Compound & Space group & Functional & Mixing energy relative to ScInN₂ and ScAlN₂ in the C2/m structure [meV per atom] \\
\hline
scandium aluminum indium nitride Sc₃AlIn₂N₆ & C2/m & DFT (LDA) & 41.94 \\